PET-OMAD-S (machine-learned potential) predicts that an In$_{\mathrm{Al}}$ center (next to 8 Al and 4 Ta) in Ta$_3$Al$_5$ (P4/mmm) (substitution level 1/20) has a ΔE$_{sub}$ of 0.9 eV. DFT (PBEsol) predicts that a N$_{\mathrm{O}}$ center (next to 2 Ru and 1 W) in WRuO$_4$ (Cmmm) (in-plane biaxial strain of -2%, (010)-oriented ({110} in the tetragonal setting), 1 of 16 sites doped) (remark: doubtful: it includes the strain energy of another functional's geometry) has a ΔE$_{sub}$ of 2.1 eV. DFT-LDA gives a Co$_{\mathrm{Cu}}$ center (site 3 of 3) in η2-AlCu (substitution level 1/15) a ΔE$_{sub}$ of -0.8 eV. revPBE predicts that a Br$_{\mathrm{S}}$ center (site 2 of 2) in ordered PbS$_{0.75}$Se$_{0.25}$ (R$\bar{3}$m) (substitution level 1/12) (remark: doubtful: it includes the strain energy of another functional's geometry) has a ΔE$_{sub}$ of 0.2 eV. DFT-LDA gives I substituting for Se in PdSe2 (Pa-3) (1 in 16) (remark: doubtful: it includes the strain energy of another functional's geometry) a ΔE$_{sub}$ of -0.1 eV. DFT (PBE) predicts that a Zr$_{\mathrm{Ti}}$ center in TiMo$_3$Al$_3$ (R3) (substitution level 1/5) (remark: doubtful: it includes the strain energy of another functional's geometry) has a ΔE$_{sub}$ of 0.5 eV. r²SCAN+D3(BJ) gives Bi substituting for Sn in SnSi3C4 (P-43m) (1 in 8) (remark: doubtful) a ΔE$_{sub}$ of 3.2 eV. RPBE gives Cl substituting for O in MgZnO2 (R-3m) (under +2.4% of biaxial strain in the (0001) plane ({111} on the underlying cubic axes), 1 in 14) (remark: doubtful: it includes the strain energy of another functional's geometry) a ΔE$_{sub}$ of 4.7 eV. SevenNet-0 (machine-learned potential) predicts that a La$_{\mathrm{Ca}}$ center (next to 1 Ge and 3 Si) in ordered SrCaSi$_{0.5}$Ge$_{0.5}$ (Pmn2$_1$) (substitution level 1/8) has a ΔE$_{sub}$ of -0.1 eV. PET-OMAD-S (machine-learned potential) predicts that a Ti$_{\mathrm{W}}$ center (site 1 of 7) in TaW$_7$N$_8$ (Pm) (substitution level 1/14) has a ΔE$_{sub}$ of -4.1 eV. MACE-MPA-0+D3(BJ) (machine-learned potential) gives a S$_{\mathrm{Br}}$ center in CdI2-type MgBr$_2$ (-0.5% biaxial strain in the (0001) plane, 1/18 doping) a ΔE$_{sub}$ of 1.7 eV. DFT-LDA predicts that a Zn$_{\mathrm{Au}}$ center in K$_3$Au$_3$Sb$_2$ (R$\bar{3}$m) (substitution level 1/12) (remark: doubtful: it includes the strain energy of another functional's geometry) has a ΔE$_{sub}$ of 0.5 eV. PET-OMat-S (machine-learned potential) predicts that a Cd$_{\mathrm{Al}}$ center in LaYAl$_2$O$_6$ (R32) (substitution level 1/8) has a ΔE$_{sub}$ of 7.2 eV. DFT-LDA gives Ag substituting for Cd in CdHgSTe (R3m) (1 in 7) a ΔE$_{sub}$ of 1.2 eV. r2SCAN meta-GGA predicts that a N$_{\mathrm{O}}$ center in scheelite-type CaSeO$_4$ (substitution level 1/16) has a ΔE$_{sub}$ of 4.6 eV. PBE+D3 gives a Cu$_{\mathrm{Pb}}$ center in 4H-PbI$_2$ (P6$_3$mc) (substitution level 1/8) (remark: doubtful: it includes the strain energy of another functional's geometry) a ΔE$_{sub}$ of 2.7 eV. DFT (PBEsol) predicts that a Fe$_{\mathrm{Ga}}$ center in ordered In$_{0.5}$Ga$_{0.25}$Al$_{0.25}$N (P2$_1$) (substitution level 1/4) has a ΔE$_{sub}$ of 2.1 eV. DFT (PBE) predicts that a Ge$_{\mathrm{Si}}$ center in Co$_3$NiSi$_8$ (Pm$\bar{3}$m) (substitution level 1/16) has a ΔE$_{sub}$ of 0.7 eV. r2SCAN meta-GGA predicts that Al substituting for Si (site 1 of 4) in Ti3IrSi4 (Pm) (1 in 16) (remark: doubtful: it includes the strain energy of another functional's geometry) has a ΔE$_{sub}$ of 0.5 eV. PET-OMAD-S (machine-learned potential) gives a Zr$_{\mathrm{Hf}}$ center (next to 2 C and 4 N) in TiHf$_2$C$_2$N (I4mm) (substitution level 1/10) a ΔE$_{sub}$ of 0.1 eV. RPBE gives a Hf$_{\mathrm{Ti}}$ center in D022 TiAl$_3$ (substitution level 1/9) (remark: doubtful: it includes the strain energy of another functional's geometry) a ΔE$_{sub}$ of 0.1 eV. PET-MAD-S 1.6 (machine-learned potential) gives an Au$_{\mathrm{Zn}}$ center (next to 1 S and 3 Te) in Mg$_2$Zn$_4$S$_3$Te$_3$ (Cm) (substitution level 1/12) a ΔE$_{sub}$ of 1.7 eV. DFT (PBEsol) predicts that Mn substituting for Pb (6-fold site) in Rh3Pb2Se2 (R-3m) (1 in 8) has a ΔE$_{sub}$ of 1.1 eV. DFT (PBE) predicts that an In$_{\mathrm{Ge}}$ center (4-fold site) in Ge$_2$Si$_7$C$_3$ (Cm) (substitution level 1/6) has a ΔE$_{sub}$ of 1.3 eV. PET-OMat-S (machine-learned potential) gives Zn substituting for Ni (site 3 of 3) in Ni5Te8 (P-3m1) (1 in 10) a ΔE$_{sub}$ of 0.6 eV. DFT (PBE) predicts that a Sb$_{\mathrm{Si}}$ center in Co$_2$ZrSi$_2$ (I4/mmm) (substitution level 1/10) (remark: doubtful: it includes the strain energy of another functional's geometry) has a ΔE$_{sub}$ of 2.1 eV. DFT (PBEsol) gives an Au$_{\mathrm{Ag}}$ center in Ag (substitution level 1/27) a ΔE$_{sub}$ of -0.2 eV. DFT (PBEsol) gives a Fe$_{\mathrm{Ga}}$ center (next to 2 As and 2 P) in ordered Ga$_{0.5}$Al$_{0.5}$As$_{0.75}$P$_{0.25}$ (Pm) (substitution level 1/8) a ΔE$_{sub}$ of 2.0 eV. DFT (PBE) predicts that a S$_{\mathrm{N}}$ center (site 2 of 2) in Hf$_5$C$_2$N$_3$ (C2/m) (substitution level 1/9) (remark: doubtful) has a ΔE$_{sub}$ of 1.8 eV. r2SCAN meta-GGA predicts that Ti substituting for Nb in Hf2Ta3NbN6 (P-6m2) (1 in 4) (remark: doubtful: it includes the strain energy of another functional's geometry) has a ΔE$_{sub}$ of -1.0 eV. DFT (PBE) predicts that B substituting for Si (site 1 of 8) in Si8C7Ge (Pm) (1 in 16) has a ΔE$_{sub}$ of 0.7 eV. LAK predicts that a Ge$_{\mathrm{Al}}$ center in MgCu2-type CaAl$_2$ (substitution level 1/16) (remark: doubtful: it includes the strain energy of another functional's geometry) has a ΔE$_{sub}$ of -0.1 eV.